Calculated properties

Formula & Symmetry & Theory & Remark & E$_{form}$ [eV atom⁻¹] \\
\hline
CaSc$_2$TiO$_6$ & #148 & HSE & - & -3.44 \\
Mg$_2$PtO$_4$ & #55 & HSE & - & -1.82 \\
Ba$_2$La$_2$O$_2$S$_3$ & #12 & SevenNet-0 (machine-learned potential) & - & -2.56 \\
Pt$_3$Hg$_2$ & #164 & r²SCAN & - & 0.10 \\
TiRuPdGa & #119 & rSCAN & - & -0.69 \\
Sr2FeAuO6 & R-3 & r²SCAN & not the ground state; doubtful & -1.77 \\
Ti$_2$MoSn & #40 & GGA-PBEsol & - & -0.30 \\
GaCoF$_6$ & #148 & GGA-PBEsol & - & -2.14 \\
ordered Mg$_2$Sn$_{0.5}$Si$_{0.5}$O$_4$ & #216 & rSCAN & doubtful: it includes the strain energy of another functional's geometry & -2.72 \\
InPtPd$_2$ & #123 & SCAN & doubtful: it includes the strain energy of another functional's geometry & -0.47 \\
RbAuS$_2$O$_8$ & #2 & GGA-PBEsol & - & -1.31 \\
KRhF6 & R-3 & GGA-PBEsol & - & -1.87 \\
CuHg2InSe4 & I-4 & LDA & doubtful: it includes the strain energy of another functional's geometry & -0.31 \\
ordered Na$_{1.5}$Li$_{0.5}$BF$_5$ & #12 & r²SCAN & - & -3.10 \\
SnHf$_3$CGe$_3$ & #156 & GGA-PBEsol & doubtful: it relaxed to a cell whose proportions differ from the given one's by over 8% & 0.53 \\
GeSi$_6$C & #156 & LDA & - & 0.29 \\
CsMgSbBr6 & P312 & GGA-PBEsol & - & -1.34 \\
ordered In$_{0.25}$Ga$_{0.5}$Al$_{0.25}$Sb & #12 & MACE-MPA-0 (machine-learned potential) & - & 0.05 \\
ordered AlAs$_{0.6}$Sb$_{0.4}$ & #160 & LDA & doubtful: it includes the strain energy of another functional's geometry & -0.34 \\
MgZr$_3$Ti$_2$ & #123 & r2SCAN-L & - & 0.03 \\
ordered Ga$_{0.25}$Al$_{0.75}$ & #65 & HSE & - & 0.03 \\
InGa3PSb3 & P3m1 & rVV10+SOC & - & -0.10 \\
WRh$_4$ & #87 & AM05 & - & -0.16 \\
AuTi₃N & Pm3̄m & HSE & - & -1.09 \\
HfZrTiN$_3$ & #164 & r²SCAN & - & -1.90 \\
HfMoSn$_2$S$_8$ & #12 & MACE-MPA-0 (machine-learned potential) & - & -0.69 \\
HfNbCu$_2$Si$_4$ & #99 & r²SCAN & - & -0.47 \\
InSb$_2$Te & #2 & BLYP & doubtful: it includes the strain energy of another functional's geometry & 0.01 \\
As$_4$O$_2$S$_2$TeSe & #8 & HSE06+D3(BJ) & - & -0.39 \\
Sn2SSe2Te & P3m1 & rev-vdW-DF2 & - & -0.27 \\
MgGe2 & R-3m & LDA & - & -0.07 \\
Ba$_2$SH$_2$ & #164 & LDA & - & -1.24 \\